DFT results

Cs₄BiAsSb₄ (space group No. 42) / PET-MAD-S 1.6 (machine-learned potential) / softest optical mode frequency at q = 0 (negative if unstable) 25.03 1/cm
ZrVSb (space group I4/mmm) / HSEsol+SOC / theoretical energy gap 0.00 eV
Pt₃Al (space group No. 221), under uniaxial strain of -0.75% in the [111] direction / LDA (VWN)+SOC / density of states N(E) averaged over approximately E_F ± 0.2 eV 0.647 states/eV per atom / mean Fermi velocity ⟨v_F⟩ 3.529 10⁵ m/s
CaZrCu2 (space group P4/mmm), on the lattice of CaZrIr2 / LDA (VWN) (remark: doubtful) / mean Fermi velocity ⟨v_F⟩ 3.272 10⁵ m/s